Computed values

* indium oxide in #206, cubic bixbyite under relaxed (011)[100] shear: r²SCAN In-O bond length (most elongated bond of this type) under a shear strain of 0% 2.228 Å, In-O bond length (most elongated bond of this type) under a shear strain of 1.4% 2.241 Å, In-O bond length (most elongated bond of this type) under a shear strain of 3.5% 2.262 Å, In-O bond length (most elongated bond of this type) under a shear strain of 7% 2.304 Å, In-O bond length (most elongated bond of this type) under a shear strain of 10.5% 2.355 Å, In-O bond length (most elongated bond of this type) under a shear strain of 14% 2.417 Å